DFT results

r2SCAN run on Sc3Hf4N8 in C2/m finished: net magnetization = 0.00 Bohr magnetons per atom
HSE06 run on CuGaGeSiAs2P2 in P1 finished: net magnetization = 0.00 Bohr magnetons per atom
r²SCAN+rVV10 run on LiGeTaO5 in P21/c finished: net magnetization = 0.00 Bohr magnetons per atom
r²SCAN+U run on V2W3O14 in P21/m finished: net magnetization = 0.00 Bohr magnetons per atom
r²SCAN+rVV10 run on ZrTiO4 in P21 finished: net magnetization = 0.00 Bohr magnetons per atom
r2SCAN run on CrTi3O3N3 in R3 finished: net magnetization = 0.00 Bohr magnetons per atom
r²SCAN+U run on Mn2Ti3GeO12 in Cmm2 finished: net magnetization = 0.00 Bohr magnetons per atom
r²SCAN+U run on Bi3Ni2Sb3O14 in C2 finished: net magnetization = 0.00 Bohr magnetons per atom